First-principles data

| Compound | Functional | Result |
|---|---|---|
| insertion Al(CH3) + H3Si–OH → H3Si–Al(CH3)–OH | HSE06 (Psi4) | binding energy of the complex 21.41 kJ/mol; insertion barrier -4.21 kJ/mol; reaction energy -175.56 kJ/mol |
| Al migration along the Si⁰–Si²⁺–O path at a rough Si(001)/SiO2 interface (entry 8, Si–Si bond length 2.30 Å, Si–O–Si bond angle 132°) | PET-MAD (a learned potential) | energy change in the hop -0.659 eV; migration barrier 1.21 eV |
| In for Si in plane 4 (site 4, with 1 Ti and 4 Si as neighbours) at a contact of amorphous Ti0.50Si0.50 on Si, sample 11 | r2SCAN (VASP, relaxed, spin orbit: False) | segregation energy from the bulk -1.04 eV; shift of the electron barrier 0.358 eV; volume added by the dopant 2.00 Å³ |
| Si hopping along Ge(for Si³⁺)-O-Si⁴⁺ at a Si(110)/SiO2 interface, model D (across 3: Si-O-Si 125°) at -3.0% strain | PET-MAD (a learned potential) | energy change in the hop 1.39 eV; migration barrier 1.42 eV |
| O/Mo(110) at +3% strain | PET-MAD (a learned potential) | O adsorption energy at 1/4 ML -5.08 eV; O adsorption energy from 1/4 to 1/2 ML -4.90 eV; O adsorption energy from 1/2 to 1 ML -4.31 eV; upright O vibration at 1/4 ML 453 cm⁻¹ |
| HF2Si-SiF3 fragmentation with release of SiF2 | MP2 (PySCF) | barrier 1.970 eV; reaction energy 1.054 eV |
| C-doped Cu Σ19(116) grain boundary (interstitial site 1 + large-volume substitutional site) | LDA (SIESTA, on a learned potential's structure, single-ζ, transmission mesh ang: 220) | specific resistance 0.3865 fΩ m² |
| oxygen adsorbed on a single atomic layer of ruthenium on gold (111) | the mean of r2SCAN and BEEF-vdW | O adsorption energy at 1/4 ML -3.98 eV; O adsorption energy from 1/4 to 1/2 ML -3.24 eV; O adsorption energy from 1/2 to 1 ML -2.53 eV; change in work function at 1/4 ML -0.15 eV; upright O vibration at 1/4 ML 348 cm⁻¹; energy of swapping the top two layers under oxygen 1.1 eV/atom |
| a Σ11(113) grain boundary in Co with B in hole 1 and B for its roomy atom | r2SCAN (our DFT code) | specific resistance 1.137 fΩ m² |
| O2 on a one-atom-thick Os overlayer on Rh(111) in the presence of 3/4 ML of O adatoms | r2SCAN (VASP) | O2 dissociation barrier 0.59 eV; O2 dissociative adsorption energy -2.73 eV; work function before O2 arrives 5.98 eV |
| P for Si in plane 5 (site 3, with 4 Si as neighbours) at a contact of amorphous Ti0.50Si0.50 on Si, wide sample 3 | r2SCAN (VASP, unrelaxed) | segregation energy from the bulk -0.271 eV; shift of the electron barrier -0.318 eV |
| insertion SiCl(CH3) + H3Si–NH2 → H3Si–SiCl(CH3)–NH2 | OrbMol (a learned potential, on PBE0 structures) | insertion barrier -19.74 kJ/mol; reaction energy -191.95 kJ/mol |
| Σ = 11 (113) boundary in molybdenum containing one C interstitial at position 1, one S interstitial at position 3 and a monovacancy at its most spacious atomic site | r2SCAN (VASP, on a learned potential's structure, coarse mesh) | segregation energy per defect -1.16 eV; boundary energy 1.94 J/m² |
| insertion SiH(SiH3) + H3Si–NH2 → H3Si–SiH(SiH3)–NH2 | OrbMol (a learned potential, on PBE0 structures) | binding energy of the complex 102.15 kJ/mol; insertion barrier -53.21 kJ/mol; reaction energy -209.69 kJ/mol |
| O_ads on Zr(0001) (O2 dose 10 L, dosing temperature 450 K) | kinetic Monte Carlo on the mean of r2SCAN and BEEF-vdW | oxygen coverage 0.51 ML |
| arsenic replacing silicon at site 1 (surrounded by 1 Ti and 4 Si) in atomic plane 2 of sample 11 of an amorphous Ti0.50Si0.50 contact on silicon | a tunnelling model on r2SCAN (VASP, unrelaxed) | log10 of the contact resistivity in Ω cm² -9.31 |
| oxygen on +4%-strained Ti_ML/Ru(0001) | HSE06 (our DFT code) | O adsorption energy at 1/4 ML -7.03 eV; change in work function at 1/4 ML 0.26 eV |
| Sb for Si in plane 3 (site 1, with 4 Si as neighbours) at a contact of amorphous Ni0.50Si0.50 on Si, sample 3 | a tunnelling model on HSE06+SOC (our DFT code) | log10 of the contact resistivity in Ω cm² -9.35 |
| Σ5(310) W GB with O_i at site 1 | r²SCAN | segregation energy per defect -3.58 eV; boundary energy -1.22 J/m²; excess volume 0.582 Å; specific resistance 2.319 fΩ m² |
| As_Si at the a-Mo0.33Si0.67/Si contact (plane 4, site 1, 4 Si neighbours, sample 1) | HSE06+SOC | segregation energy from the bulk -0.5 eV; shift of the electron barrier -0.587 eV |
| substitutional Sb on Si site 3 (3 Ti and 2 Si neighbors) in the film of the amorphous Ti0.33Si0.67/Si contact (sample 4) | PET-MAD (a learned potential, unrelaxed) | segregation energy from the bulk -0.379 eV |
| In_Si at the a-Pt0.50Si0.50/Si contact (plane 4, site 1, 4 Si neighbours, sample 3) | r2SCAN (VASP, relaxed, spin orbit: False) | segregation energy from the bulk -0.0786 eV; shift of the electron barrier 0.171 eV; volume added by the dopant 6.39 Å³ |
| Sn_Ge at the a-Ni0.50(Si,Ge)0.50/Si0.5Ge0.5 interface (layer 3, site 4, neighbors: 4 Si, sample 2) | a tunnelling model on r2SCAN (VASP, relaxed) | log10 of the contact resistivity in Ω cm² -8.91 |
| Sb for Si in the film (site 2, with 4 Ti, 2 Ge and 1 Si as neighbours) at a contact of amorphous Ti0.50(Si,Ge)0.50 on Si0.5Ge0.5, sample 21 | r2SCAN (VASP, relaxed) | segregation energy from the bulk -1.28 eV; shift of the electron barrier 0.213 eV; volume added by the dopant 6.80 Å³ |